First-principles data

PBEsol + SOC predicts that orthorhombic Sc4GeTe3 in Cmmm, orthorhombic has a critical temperature Tc (Coulomb pseudopotential μ* = 0.10) of 0.00 K and a critical temperature Tc (Coulomb pseudopotential μ* = 0.16) of 0.00 K.
r2SCAN meta-GGA predicts that MoCo2B4 in Immm has a critical temperature Tc (Coulomb pseudopotential μ* = 0.10) of 0.00 K and a critical temperature Tc (Coulomb pseudopotential μ* = 0.16) of 0.00 K.
r2SCAN meta-GGA predicts that orthorhombic Sc2Se in Cmcm, orthorhombic has a critical temperature Tc (Coulomb pseudopotential μ* = 0.10) of 0.00 K and a critical temperature Tc (Coulomb pseudopotential μ* = 0.16) of 0.00 K.
r2SCAN meta-GGA predicts that LaRh6Ge4 in P-6m2 has a critical temperature Tc (Coulomb pseudopotential μ* = 0.10) of 0.00 K and a critical temperature Tc (Coulomb pseudopotential μ* = 0.16) of 0.00 K.
r2SCAN meta-GGA predicts that tetragonal AuSrSi3 in I4mm, tetragonal has a critical temperature Tc (Coulomb pseudopotential μ* = 0.10) of 2.3 K and a critical temperature Tc (Coulomb pseudopotential μ* = 0.16) of 0.66 K.
r2SCAN meta-GGA gives hexagonal SnNi3 a critical temperature Tc (Coulomb pseudopotential μ* = 0.10) of 0.00 K and a critical temperature Tc (Coulomb pseudopotential μ* = 0.16) of 0.00 K.
r2SCAN meta-GGA predicts that tetragonal HfGeSe in P4/nmm, tetragonal has a critical temperature Tc (Coulomb pseudopotential μ* = 0.10) of 0.00 K and a critical temperature Tc (Coulomb pseudopotential μ* = 0.16) of 0.00 K.
r2SCAN meta-GGA gives tetragonal InSc8S4 in I4/m, tetragonal a critical temperature Tc (Coulomb pseudopotential μ* = 0.10) of 0.00 K and a critical temperature Tc (Coulomb pseudopotential μ* = 0.16) of 0.00 K.
r2SCAN meta-GGA predicts that hexagonal OsB2 in P63/mmc, hexagonal has a critical temperature Tc (Coulomb pseudopotential μ* = 0.10) of 6.6 K and a critical temperature Tc (Coulomb pseudopotential μ* = 0.16) of 3.3 K.
PBEsol + SOC gives cubic Zr3HfC4 in Pm-3m, cubic a critical temperature Tc (Coulomb pseudopotential μ* = 0.10) of 0.00 K and a critical temperature Tc (Coulomb pseudopotential μ* = 0.16) of 0.00 K.
r2SCAN meta-GGA gives trigonal Zn2Rh3Hf in P-3m1, trigonal a critical temperature Tc (Coulomb pseudopotential μ* = 0.10) of 0.00 K and a critical temperature Tc (Coulomb pseudopotential μ* = 0.16) of 0.00 K.
PBEsol + SOC predicts that hexagonal CuPt2Mg3La3 in P-62m, hexagonal has a critical temperature Tc (Coulomb pseudopotential μ* = 0.10) of 1.2 K and a critical temperature Tc (Coulomb pseudopotential μ* = 0.16) of 0.33 K.